DFT results

Mg3Y2LuIr2Au (space group Amm2)
functional: DFT-r2SCAN
mean bond length at the Lu site for 11-fold coordination: 3.131 Å